Computed values

Calculations on Cd on the In site in beta-indium monoselenide with the study of a defect (r²SCAN+rVV10, along one configuration coordinate) yield a defect electron-phonon coupling strength (Huang-Rhys S) of 14.7 and a width of the acceptor-related luminescence band at room temperature of 0.29 eV.

With the study of a defect (r²SCAN, along one configuration coordinate), we obtain for Ni on Cu's site in Cu2GeTeS2 [Imm2] a defect electron-phonon coupling strength (Huang-Rhys S) of 9.3 and a width of the acceptor-related luminescence band at room temperature of 0.21 eV.

With the study of a defect (r²SCAN, along one configuration coordinate), we obtain for Li on the Mg site in Mg6NiO8 [No. 225] a defect electron-phonon coupling strength (Huang-Rhys S) of 9.4 and a width of the acceptor-related luminescence band at room temperature of 0.535 eV.

Calculations on Na on the Sr site in Sr2HfO4 [No. 138] with the study of a defect (r²SCAN, along one configuration coordinate) yield a defect electron-phonon coupling strength (Huang-Rhys S) of 27.1 and a width of the acceptor-related luminescence band at room temperature of 0.663 eV.

Calculations on Si on the P site in MgP2 [No. 33] with the study of a defect (r²SCAN, along one configuration coordinate) yield a defect electron-phonon coupling strength (Huang-Rhys S) of 6.2 and a width of the acceptor-related luminescence band at room temperature of 0.26 eV.

With the study of a defect (r²SCAN+rVV10, along one configuration coordinate), we obtain for Zn on Ga's site in BaGaF5 [P212121] a defect electron-phonon coupling strength (Huang-Rhys S) of 27.8 and a width of the acceptor-related luminescence band at room temperature of 0.817 eV.

Calculations on N on the O site in Ba2InGaO5 [No. 74] with the study of a defect (r²SCAN+rVV10, along one configuration coordinate) yield a defect electron-phonon coupling strength (Huang-Rhys S) of 15.9 and a width of the acceptor-related luminescence band at room temperature of 0.56 eV.

Calculations on Ca on the Y site in YAM (YAM) with the study of a defect (r²SCAN, along one configuration coordinate) yield a defect electron-phonon coupling strength (Huang-Rhys S) of 24.3 and a width of the acceptor-related luminescence band at room temperature of 0.738 eV.

Calculations on Mg on the Al site in Ga2Al4O8(O2) [No. 58] with the study of a defect (r²SCAN, along one configuration coordinate) yield a defect electron-phonon coupling strength (Huang-Rhys S) of 20.4 and a width of the acceptor-related luminescence band at room temperature of 0.735 eV.

Calculations on P on the S site in CuCdAlS3 [No. 8] with the study of a defect (r²SCAN, along one configuration coordinate) yield a defect electron-phonon coupling strength (Huang-Rhys S) of 5.2 and a width of the acceptor-related luminescence band at room temperature of 0.24 eV.

With the study of a defect (r²SCAN+rVV10, along one configuration coordinate), we obtain for S on the Cl site in Mg(ClO4)2·2H2O [No. 12] a defect electron-phonon coupling strength (Huang-Rhys S) of 25.1 and a width of the acceptor-related luminescence band at room temperature of 0.982 eV.

Calculations on P on the S site in Ag2CdSnSe2S2 [No. 5] with the study of a defect (r²SCAN+rVV10, along one configuration coordinate) yield a defect electron-phonon coupling strength (Huang-Rhys S) of 10.5 and a width of the acceptor-related luminescence band at room temperature of 0.23 eV.

Calculations on N on O's site in LaV3O9 [P21/m] with the study of a defect (r²SCAN, along one configuration coordinate) yield a defect electron-phonon coupling strength (Huang-Rhys S) of 13.3 and a width of the acceptor-related luminescence band at room temperature of 0.635 eV.

Calculations on C on the N site in alpha-silicon nitride [No. 159] with the study of a defect (r²SCAN, along one configuration coordinate) yield a defect electron-phonon coupling strength (Huang-Rhys S) of 8.9 and a width of the acceptor-related luminescence band at room temperature of 0.666 eV.

Calculations on Zr on Nb's site in Tl5Nb2S4Br9 [Immm] with the study of a defect (r²SCAN+rVV10, along one configuration coordinate) yield a defect electron-phonon coupling strength (Huang-Rhys S) of 21.9 and a width of the acceptor-related luminescence band at room temperature of 0.42 eV.

With the study of a defect (r²SCAN, along one configuration coordinate), we obtain for Ge on As's site in Be2Si2As3P [C2] a defect electron-phonon coupling strength (Huang-Rhys S) of 1.8 and a width of the acceptor-related luminescence band at room temperature of 0.19 eV.